Computed values

| Compound | Space group | Method | Result |
|---|---|---|---|
| La2B5 | C2/c | r²SCAN | electrons per atom (filled shells, La 5d) 2.0; band centre from the Fermi level (filled shells, La 5d) -2.92 eV; electrons per atom (filled shells, La 4f) 0.2; band centre from the Fermi level (filled shells, La 4f) -2.38 eV; electrons per atom (filled shells, B 2p) 2.3; band centre from the Fermi level (filled shells, B 2p) -4.41 eV |
| monoclinic Ba20Ru11IrO48 | Pm, #6 | r²SCAN | electrons per atom (filled shells, O 2p) 5.0; band centre from the valence band top (filled shells, O 2p) -3.62 eV |
| tetragonal Sc2TiZnC | P4/mmm, #123 | r²SCAN | electrons per atom (filled shells, C 2p) 3.5; band centre from the Fermi level (filled shells, C 2p) -2.78 eV |
| monoclinic NaMn(SO4)2 | C2/m, #12 | r2SCAN+U | electrons per atom (filled shells, Mn 3d) 4.9; band centre from the valence band top (filled shells, Mn 3d) -3.62 eV; electrons per atom (filled shells, S 3p) 1.2; band centre from the valence band top (filled shells, S 3p) -6.59 eV; electrons per atom (filled shells, O 2p) 4.9; band centre from the valence band top (filled shells, O 2p) -3.40 eV |
| orthorhombic Dy2Co3Si5 | Ibam, #72 | r²SCAN | electrons per atom (filled shells, Dy 5d) 2.4; band centre from the Fermi level (filled shells, Dy 5d) -3.13 eV; electrons per atom (filled shells, Co 3d) 8.0; band centre from the Fermi level (filled shells, Co 3d) -1.89 eV; electrons per atom (filled shells, Si 3p) 2.8; band centre from the Fermi level (filled shells, Si 3p) -3.91 eV |
| RhTeS2 | R-3m | r²SCAN | electrons per atom (filled shells, S 3p) 4.4; band centre from the Fermi level (filled shells, S 3p) -4.36 eV |
| trigonal Cs3RbAu6S5 | P31m, #157 | r2SCAN+rVV10 | electrons per atom (filled shells, S 3p) 4.8; band centre from the valence band top (filled shells, S 3p) -2.57 eV |
| orthorhombic barium titanium selenide | C2221, #20 | r2SCAN+rVV10 | electrons per atom (filled shells, Ba 5p) 6.0; band centre from the Fermi level (filled shells, Ba 5p) -13.40 eV; electrons per atom (filled shells, Ti 3d) 2.7; band centre from the Fermi level (filled shells, Ti 3d) -2.78 eV; electrons per atom (filled shells, Se 4p) 4.8; band centre from the Fermi level (filled shells, Se 4p) -2.66 eV |
| orthorhombic Tm5Ni2In4 | Pbam, #55 | r²SCAN | electrons per atom (filled shells, In 5p) 2.3; band centre from the Fermi level (filled shells, In 5p) -2.41 eV |
| cubic silicon(IV) oxide | Ia-3d, #230 | r²SCAN | electrons per atom (filled shells, Si 3p) 0.9; band centre from the valence band top (filled shells, Si 3p) -4.45 eV; electrons per atom (filled shells, O 2p) 5.2; band centre from the valence band top (filled shells, O 2p) -2.57 eV |
| monoclinic BaFe2GeN2 | P21/m, #11 | r²SCAN | electrons per atom (filled shells, Ba 5p) 6.0; band centre from the Fermi level (filled shells, Ba 5p) -13.16 eV; electrons per atom (filled shells, Fe 3d) 6.5; band centre from the Fermi level (filled shells, Fe 3d) -2.67 eV; electrons per atom (filled shells, Ge 4s) 1.6; band centre from the Fermi level (filled shells, Ge 4s) -8.46 eV |
| CaBi2PdO6 | R3 | r²SCAN | electrons per atom (filled shells, O 2p) 5.0; band centre from the valence band top (filled shells, O 2p) -2.93 eV |
| La3Ir2PtZn3 | P-62m | r²SCAN | electrons per atom (filled shells, La 5d) 2.4; band centre from the Fermi level (filled shells, La 5d) -2.74 eV; electrons per atom (filled shells, La 4f) 0.2; band centre from the Fermi level (filled shells, La 4f) -2.01 eV; electrons per atom (filled shells, Ir 5d) 8.2; band centre from the Fermi level (filled shells, Ir 5d) -2.39 eV |
| rhombohedral KBa2Os3O12 | R-3m, #166 | r²SCAN | electrons per atom (filled shells, K 3p) 6.0; band centre from the Fermi level (filled shells, K 3p) -13.13 eV; electrons per atom (filled shells, Ba 5p) 5.9; band centre from the Fermi level (filled shells, Ba 5p) -12.59 eV; electrons per atom (filled shells, Os 5d) 5.0; band centre from the Fermi level (filled shells, Os 5d) -5.79 eV |
| monoclinic Ba4LaTi5O15 | C2/m, #12 | r2SCAN+U | electrons per atom (filled shells, Ba 5p) 5.9; band centre from the Fermi level (filled shells, Ba 5p) -12.91 eV; electrons per atom (filled shells, La 5d) 1.0; band centre from the Fermi level (filled shells, La 5d) -5.35 eV; electrons per atom (filled shells, La 4f) 0.2; band centre from the Fermi level (filled shells, La 4f) -4.29 eV |
| orthorhombic CaMg6Ga6 | Immm, #71 | r²SCAN | electrons per atom (filled shells, Ga 4s) 1.4; band centre from the Fermi level (filled shells, Ga 4s) -6.15 eV; electrons per atom (filled shells, Ga 4p) 2.8; band centre from the Fermi level (filled shells, Ga 4p) -3.29 eV |